compound & case & method & bond length from Cd to the ligand's phenolic O [Å] & bond length from Cd to the ligand's phenolic OH [Å] & shortest bond length from Cd to water [Å] & longest bond length from Cd to water [Å] \\
\hline
aqueous [Cd(C$_{6}$H$_{5}$O$_{2}$)(H$_{2}$O)$_{4}$]⁺ ion & distorted octahedral, singlet, ligand bound by 1 phenolic O and 1 phenolic OH, protonated at coordinated phenolic O; ligand, in any protonation state: catecholate & B3LYP-D4/C-PCM with no outer waters & 2.182 & 2.412 & 2.333 & 2.383 \\